ZnInF5 in C2/c, neutral F vacancy (site 2 of 3), 28-atom cell, from the pure elements | SevenNet-0 (machine-learned potential) | formation energy E_f 3.27 eV
Ba2La6Te3S5 in Imm2 | GGA-PBEsol | volume 29.2 Å^3/atom
MoTa3(100) slab in C2/m, 9.2 Å thick film | N12 (remark: doubtful: it includes the strain energy of another functional's geometry) | surface formation energy 2.81 J/m^2
RhSb3S8 in R-3m, ultrathin sheet, 1-layer-thick film | r2SCAN+D3(BJ) | heat of formation -0.28 eV per atom
Ag4Pt7IrZr4 in C2, well-separated dopants | PET-MAD-S 1.6 (machine-learned potential) | defect pairing energy (negative when pairing is favourable) 0.053 eV
ordered Hg0.25Mg0.125Cd0.625Te in Pm | PET-OMat-S (machine-learned potential) | bulk modulus 34 GPa
BaO(10-10) slab in P63/mmc, 11.7 Å thick film | HSE | ionization energy 3.50 eV [expt.: BaO (Fm-3m): ionisation energy = 5 eV (photoemission threshold)]
PtLa4SeS2 in P2/m, neutral sulfur vacancy (site 1 of 2), 32-atom cell, chemical potentials of the pure elements | r2SCAN+D3(BJ)+SOC (remark: doubtful: it includes the strain energy of another functional's geometry) | formation energy E_f 5.67 eV